Simulation summary

CaCu2SiS4 [I-42m], +1.6% uniaxial strain along [100] by r2SCAN+D3(BJ) → atomic volume 19 Å³ per atom